Crystal & Symmetry & Case & lab value & Functional & Remark & Result \\
\hline
rhombohedral Al4C3 & R-3m & Zn substituting for Al (site 1 of 2), 1 in 16 & - & r²SCAN & - & cell length a 3.334 Å; lattice parameter c 25.11 Å; mean dopant-site bond length (CN = 4) 2.081 Å; ΔV/V (per-atom volumes) 0.710 % \\
ordered Sn$_{0.5}$Si$_{0.5}$O$_{2}$ & Cmmm & (010) face, 6.4 Å film & - & PBEsol & - & mean nearest-neighbor separation 1.848 Å; film thickness t from the outermost nuclear positions 5.800 Å; separation of the closest pair of atoms 1.733 Å \\
Ta & Im-3m & (111) surface, 10.4 Å film & work function = 4 eV (single crystal, (111) face, linear temperature fit extrapolated to 0 K, thermionic emission) & PBE & - & WF 3.87 eV \\
Ni2GeSi & Pmc21 & (010) surface, 5.7 Å film & - & PBEsol & - & WF 4.49 eV \\
SnGe & R-3m & Sb substituting for Sn, 1 in 14 & - & optB88-vdW & doubtful: it includes the strain energy of another functional's geometry & substitution energy 0.13 eV \\
carbon (C) & - & substitutional Li in a sheet, 1.39% Li & - & r2SCAN+rVV10 & doubtful: the moment doesn't fit the electron count, so bands are partly filled on this k-mesh & total magnetization of the cell 2 μ_B; largest single-site spin moment (m$_{max}$) 0.238 μ_B \\
tantalum pentoxide (Ta$_{2}$O$_{5}$) & Pbam & substitutional Ti impurity at the Ta site, 1 in 8 & - & HSE06 & doubtful & total magnetization of the cell 0.000 μ_B; largest single-site spin moment (m$_{max}$) 0.001 μ_B \\
GeBiSbTe4 & C2/m, #12 & - & - & r²SCAN & - & enthalpy of formation 0.04 eV per atom \\
Ga$_{2}$AlAs$_{2}$Sb & P1 & - & - & AM05 & - & enthalpy of formation -0.27 eV per atom \\
3R-molybdenum diselenide & - & atomically thin sheet, 3 layers & bulk MoSe2 (2H, P63/mmc): smallest direct gap = 1.69 eV (single crystal, 77 K, A exciton series limit, E perpendicular to c, exciton absorption series) & HSE06@PBE & - & calculated min. direct gap 2.026 eV \\
In4Al4P4SbAs3 & Cm & - & - & PBEsol & - & calculated energy band gap 0.53 eV \\
GaSc$_{2}$N$_{3}$ & Immm & (010) face, 8.9 Å film & - & PBEsol & - & mean nearest-neighbor separation 2.150 Å; film thickness t from the outermost nuclear positions 6.735 Å; separation of the closest pair of atoms 2.121 Å \\
Al$_{3}$AsSb$_{2}$ & Cm & neutral Sb vacancy, 30-atom cell & - & PBEsol & - & average outward relaxation of the first-neighbor shell around the defect -0.352 Å; maximum atomic displacement in the host lattice 0.703 Å \\
Ge$_{3}$STe$_{2}$ & Cm & (010) face, 4.0 Å film & - & PBE & doubtful: it includes the strain energy of another functional's geometry & surface energy γ 0.13 J m⁻² \\
MgZn4Te5 & R3m & - & - & PBE & - & harmonic average of the effective mass of holes over crystal directions 0.208 m0; shear modulus (VRH average) 19.39 GPa; VRH Young's modulus 50.24 GPa; C11 71.18 GPa; C12 27.53 GPa \\
TiPd2Zn & P4/mmm & (110) surface, 6.8 Å film & - & PBEsol & - & surface energy γ 1.42 J m⁻² \\